PdCr2O6 (Cmmm) | r2SCAN meta-GGA | calculated electronic band gap 0.0 eV
TiGeTe4 (Cmc2_1) | HSE06 hybrid DFT | calculated electronic band gap 0.7 eV
MgFeIr2 (Fm-3m) | r2SCAN meta-GGA | calculated electronic band gap 0.0 eV
orthorhombic Ga2Se3 | HSE06 hybrid DFT | calculated electronic band gap 1.6 eV [measured: Ga2Se3 (phase not stated): band gap 1.9 eV]
Pb2InTe2I (Cmcm) | HSE06 hybrid DFT (remark: without spin-orbit coupling) | calculated electronic band gap 0.5 eV
Cs3Ba(PO4)Te (Pmc2_1) | HSE06 hybrid DFT | calculated electronic band gap 3.3 eV
CuZnBeAlTe4 (I-4) | DD-r2SCANH with spin-orbit coupling | calculated electronic band gap 2.5 eV
Mg7Ni4V4O17 (P1) | HSE06 hybrid DFT | calculated electronic band gap 2.8 eV
TaMo35N19 (Cm) | HSE06 hybrid DFT | calculated electronic band gap 0.0 eV
Ni31MnO32 (Pmmm) | r2SCAN+U | calculated electronic band gap 2.6 eV
Y8Pd24B (Pm-3m) | r2SCAN meta-GGA | calculated electronic band gap 0.0 eV
Cs4NdH2S2 (P-3m1) | r2SCAN+U+rVV10 (remark: 4f levels left out) | calculated electronic band gap 0.0 eV